Computed values

C49 hafnium disilicide, single-crystalline, (010) top surface, I ∥ [001], specularity parameter p = 0 at all surfaces; r2SCAN + a Boltzmann size-effect model (remark: not checked against measurements; its bulk resistivity comes from a calculation that missed its lab check); resistivity of a 5 nm wide square wire at 295 K 39.9 μΩ-cm; resistivity of a 10 nm wide square wire at 295 K 25.9 μΩ-cm; resistivity of a 20 nm wide square wire at 295 K 18.7 μΩ-cm
monoclinic HfO2(001)/amorphous SiO2 stack, O atom (bonded to 4 Hf at 2.15 to 2.32 Å; 5.4 Å into the monoclinic HfO2 from the interface) in a stack; r2SCAN ΔSCF on HSE06 geometries (remark: atoms' shifts narrowly missed their lab check; one small model of the interface); EB(O 1s) − mean EB(O 1s, monoclinic HfO2 interior) 0.28 eV